Compound	Symmetry	System	Method	DOS within ~0.4 eV of EF [states/eV per atom]
RhGe4	P3121	point defect In_Ge (site 1 of 3), 1-in-24 replacement	r²SCAN	0.246